- hydroxylated wurtzite ZnO(0001) surface with 5.6 OH per nm² in bridge sites, surface Zn atom (bonded to 4 O; 1.3 Å below the adsorbate-free surface's top heavy atom; one of 2 alike) beside the adsorbed product of the step O-ZnEt* + O3 → O-Zn(OOOEt)* (earlier: ZnEt2 binds at O-H and loses Et as C2H6), 0.92 nm⁻² coverage: r2SCAN ΔSCF on r2SCAN+rVV10 geometries (remark: its lab check passed, but had no case like this; the slab has an unscreened polarization field; the slab's own field lowers the top's lines by roughly 0.2 eV against the substrate's; the product may have lower forms) core-level Zn 2p3/2 binding-energy shift (relative to the substrate's own line) 0.37 eV, initial-state part of the Zn 2p3/2 shift (relative to the substrate's own line) 0.27 eV